Task: estimate the transition-state theory on HSE06-D3(BJ)//r2SCAN+rVV10 result for the reaction O-H* + MoO2Cl2 → O-MoO2Cl* + HCl at a full inhibitor layer of pivalic acid (bound by tBuCOOH + OH* → C5H9O2* + H2O; 2.8 per nm²) on non-crystalline SiO2 with 4.1 surface OH groups per square nanometer (1.45 nm² periodic slab, gas held at 10 Pa) (remark: not checked against measurements; one patch of a glass that a learned potential made; the slab has a lower form; with estimated vibrations).
Answer: log10 of the net rate per site in s⁻¹ at 250 °C, ignoring competing reactions -0.6, log10 of the net rate per site in s⁻¹ at 400 °C, ignoring competing reactions -0.6 and log10 of the net rate per site in s⁻¹ at 550 °C, ignoring competing reactions -0.6

Q: What does transition-state theory on rev-vdW-DF2//r2SCAN+rVV10 give for the reaction C6H4N3* + H2 → benzotriazole + H* at a full inhibitor layer of benzotriazole (bound by benzotriazole + NH2* → C6H4N3* + NH3; 3.4 per nm²) on amorphous Si3N4 with 4.3×10¹⁴ cm⁻² NH2 and 4.3×10¹⁴ cm⁻² NH (1.16 nm² periodic slab, gas held at 10 Pa) (remark: r2SCAN+rVV10 missed its lab check on layers' densities and losses; its edge-sharing tetrahedra may be unusually reactive; one patch of a glass that a learned potential made; the loss may only thin the layer; the slab has a lower form)?
A: The log10 of the net rate per site in s⁻¹ at 150 °C, ignoring competing reactions is -24.6, the log10 of the net rate per site in s⁻¹ at 250 °C, ignoring competing reactions is -19.5, the log10 of the net rate per site in s⁻¹ at 350 °C, ignoring competing reactions is -16.0 and the log10 of the net rate per site in s⁻¹ at 450 °C, ignoring competing reactions is -13.5.